Computed values

r2SCAN meta-GGA run on amorphous InGaZnO₄ cooled from the melt at 270 K/ps, Zn atom (bonded to 3 O and 1 H; to 4 O without the defect; 1.76 Å from the defect) at an O vacancy holding one H (charge -1; as H on metal; the missing O was bonded to 1 In, 1 Ga and 2 Zn; nearest metals Ga at 1.9 Å, Zn at 2.1 Å, In at 2.3 Å, Ga at 2.4 Å and Zn at 2.5 Å) (remark: not checked against measurements; a learned potential made the glass; metals trap two of the electrons, and in HSE06 such forms are almost never as stable as charge +1; without the cell's charged background, about 0.2 eV higher per unit of positive charge; with the core hole its sign may differ) finished: initial-state Zn 1s binding-energy shift (relative to its element's mean in the defect-free film) = 0.66 eV, initial-state Zn 1s binding-energy shift (relative to the same atom without the defect) = 0.76 eV